Simulation summary

Q: What does ωB97M-V//ωB97X-D3(BJ) give for gaseous InH(NMe3) (name: hydrido(trimethylamine)indium) (remark: the ion is at best metastable)?
A: The In 5p character of the excess-electron orbital in the fragmented anion is 99 % and the RMS orbital radius r_rms of the additional electron in the fragmented negative ion is 2.9 angstrom.